Simulation summary

At the DFT-r2SCAN level, Na$_{Si}$ in diamond cubic silicon (Fd-3m) shows a distance from the Na atom to its nearest neighbour, Si (charge 0) of 2.68 Å and a displacement of the Na atom from the lattice site (charge 0) of 1.07 Å.
At the DD-RSH-CAM level, Na$_{C}$ in 4H-silicon carbide (Wyckoff 2b site, 4-fold coordinated by Si, mean neighbour distance 1.88 Å) shows a distance from the Na atom to its nearest neighbour, Si (charge +3) of 2.27 Å, a displacement of the Na atom from the lattice site (charge +3) of 1.27 Å, a distance from the Na atom to its nearest neighbour, Si (charge +2) of 2.29 Å, a displacement of the Na atom from the lattice site (charge +2) of 1.23 Å, a distance from the Na atom to its nearest neighbour, Si (charge +1) of 2.33 Å and a displacement of the Na atom from the lattice site (charge +1) of 0.94 Å.
According to DD-RSH-CAM, Na$_{i}$ in β-molybdenum disilicide (P6$_{2}$22) has a distance from the Na atom to its nearest neighbour, Si (charge +1) of 2.23 Å and a distance from the Na atom to its nearest neighbour, Si (charge 0) of 2.26 Å.